Computed values

Formula & Space group & Functional & Result \\
\hline
SrTi4O8 & P-1, #2 & r²SCAN+U shifted to the HSE06 gap & principal refractive index at 589 nm (axis inclined 38° to c) 1.84; index of refraction at 589 nm along a principal axis tilted 31° from b 2.02; refractive index at 589 nm in a direction 58° from the a axis 2.49 \\
SrGeO2S & Cmcm, #63 & r²SCAN shifted to the HSE06 gap & refractive index along the a axis at 589 nm 1.94; index of refraction along b at a wavelength of 589 nm 1.98; real part of the refractive index for E ∥ c at 589 nm 1.95 \\
Ni13Al4Sb2Si2O28 & C2/m, #12 & r²SCAN+U shifted to the HSE06 gap & principal refractive index at 589 nm (axis nearly normal to the ab plane) 1.91; refractive index at 589 nm in a direction 6° from the a axis 1.94; index of refraction along b at a wavelength of 589 nm 1.94 \\
AgBiNiF6 & P-31c & r²SCAN+U shifted to the HSE06 gap & refractive index perpendicular to the c axis at 589 nm 1.71; real part of the refractive index for E ∥ c at 589 nm 1.65 \\
C15H10ClNO & P-1, #2 & r²SCAN+rVV10 shifted to the HSE06 gap & index of refraction at 589 nm along a principal axis tilted 15° from b 1.60; refractive index at 589 nm in a direction 5° from the a axis 1.94; principal refractive index at 589 nm (axis inclined 29° to c) 2.25 \\
SbSF & Pnma & r²SCAN+rVV10 shifted to the HSE06 gap & refractive index along the a axis at 589 nm 2.84; index of refraction along b at a wavelength of 589 nm 2.88; real part of the refractive index for E ∥ c at 589 nm 3.06 \\
La2ScAlO6 & P21/c, #14 & r²SCAN shifted to the HSE06 gap & principal refractive index at 589 nm (axis nearly normal to the ab plane) 2.07; index of refraction along b at a wavelength of 589 nm 2.08; refractive index at 589 nm in a direction 5° from the a axis 2.11 \\
Na2PmBiS4 & P2/m, #10 & r²SCAN shifted to the HSE06 gap & principal refractive index at 589 nm (axis nearly normal to the ab plane) 2.59; refractive index at 589 nm in a direction 4° from the a axis 2.81; index of refraction along b at a wavelength of 589 nm 2.84 \\